Simulation summary

We ran r2SCAN on La2Cu4As3 (space group I-4m2, No. 119) and found that its electronic density of states near the Fermi level (within about 0.4 eV) is 0.449 states/eV per atom.